Cs1 In1 S2 [C2/c]; HSE06; theoretical energy band gap 3.55 eV